First-principles data

| Compound | Space group | Case | Theory | Remark | Total density-of-states effective mass at room temperature [m_e] | Band-edge effective density of states at room temperature [×10¹⁹ per cm³] | Modelled thermoelectric power at 1 × 10¹⁸ carriers/cm³ and 300 K [μV/K] | Highest model-predicted power factor (PF) at room temperature [μW/(cm K²)] | Optical dielectric constant | Static relative permittivity |
|---|---|---|---|---|---|---|---|---|---|---|
| HZO | No. 65 | n-type conduction | PBEsol on HSE06 bands+SOC | The power factor isn't converged with the carriers' mesh of wavevectors | 1.9 | 6.7 | -540 | 13 | 4.20 | 33.8 |